Computed values

r²SCAN-D4//ωB97X-D3(BJ) gives the reaction of WOCl2I2 with HI to form WOClI3 and HCl in the gas phase (remark: the same calculation in ωB97M-V missed its lab check on activation energies) a Δ‡H at 298 K (singlet PES, referenced to separated reactants) of 42.3 kJ mol⁻¹. PW6B95-D3(BJ)//ωB97X-D3(BJ) gives the reaction of W(CH3)6 with CH3OH to form W(CH3O)(CH3)5 and CH4 in the gas phase (remark: the same calculation in ωB97M-V missed its lab check on activation energies) a Δ‡H at 298 K (singlet PES, referenced to separated reactants) of 40.4 kJ mol⁻¹. PW6B95-D3(BJ)//ωB97X-D3(BJ) gives the gas-phase ligand exchange MoF5 + BCl3 → MoClF4 + BCl2F (remark: not checked against measurements) a ΔH‡ (298 K, doublet path, vs. separated reactants) of -15.2 kJ mol⁻¹. ωB97M-V//ωB97X-D3(BJ) predicts that gas-phase HF activation by Pt(CH3)2 through oxidative addition to yield PtH(CH3)2F (remark: this method missed its lab check on activation energies) has a Δ‡H at 298 K (singlet PES, referenced to separated reactants) of 51.5 kJ mol⁻¹. r²SCAN-D4//ωB97X-D3(BJ) predicts that the gas-phase protolysis Pt(CH3)2(cod) + CH3SH → Pt(CH3S)(CH3)(cod) + CH4 (cod: 1,5-cyclooctadiene) (remark: the same calculation in ωB97M-V missed its lab check on activation energies) has a Δ‡H at 298 K (singlet PES, referenced to separated reactants) of 84.9 kJ mol⁻¹. ωB97M-V//ωB97X-D3(BJ) gives the gas-phase abstraction Sc(Me-amd)Cp2 + CH3 → Sc(CH3NC(CH2)NCH3)Cp2 + CH4 (Me-amd: N,N'-dimethylacetamidinate) (remark: this method missed its lab check on activation energies) a ΔH‡ (298 K, doublet path, vs. separated reactants) of 39.9 kJ mol⁻¹. PBE0-D3(BJ)//ωB97X-D3(BJ) gives the reaction of SiCl2(OH)2 with H2O to form SiCl(OH)3 and HCl in the gas phase (remark: the same calculation in ωB97M-V missed its lab check on activation energies; part of the path wasn't followed, so the barrier may be higher) a Δ‡H at 298 K (singlet PES, referenced to separated reactants) of 45.9 kJ mol⁻¹. r²SCAN-D4//ωB97X-D3(BJ) gives the bimolecular gas-phase exchange ReCl5 + SiH2Cl2 → ReHCl4 + SiHCl3 (remark: not checked against measurements; strong spin-orbit coupling is left out) a transition-state enthalpy relative to the separated reactants at 298 K for the triplet pathway of 53.7 kJ mol⁻¹. CCSD(T)//ωB97X-D3(BJ) gives the bimolecular gas-phase exchange CuI + SiCl4 → CuCl + SiCl3I (remark: not checked against measurements; the saddle lies below the separated products; its basis overbinds saddles with such heavy atoms, so the barrier is probably too low) a Δ‡H at 298 K (singlet PES, referenced to separated reactants) of 29.6 kJ mol⁻¹. CCSD(T)//ωB97X-D3(BJ) predicts that the reaction of SiH2(OCH3)2 with H2 to form SiH3OCH3 and CH3OH in the gas phase (remark: the same calculation in ωB97M-V missed its lab check on activation energies) has a Δ‡H at 298 K (singlet PES, referenced to separated reactants) of 221.6 kJ mol⁻¹. PW6B95-D3(BJ)//ωB97X-D3(BJ) predicts that the gas-phase protonolysis CpIn + HBr → InBr + CpH (remark: the same calculation in ωB97M-V missed its lab check on activation energies) has a Δ‡H at 298 K (singlet PES, referenced to separated reactants) of 27.2 kJ mol⁻¹. CCSD(T)//ωB97X-D3(BJ) predicts that the gas-phase abstraction IrCl(CO)3 + CH3 → Ir(CO)3 + CH3Cl (remark: the same calculation in ωB97M-V missed its lab check on activation energies; strong spin-orbit coupling is left out; its basis overbinds saddles with such heavy atoms, so the barrier is probably too low) has a ΔH‡ (298 K, doublet path, vs. separated reactants) of 83.3 kJ mol⁻¹.